Computed values

Formula  System  Theory  Average Bader charge per Cd atom [e]
wurtzite ZnO containing 25 at.% cadmium relative to total cations  (0001) layer biaxially strained by +2%, one Zn$_{36}$Cd$_{12}$O$_{48}$ quasirandom cell, no configurational averaging  r²SCAN+rVV10  1.22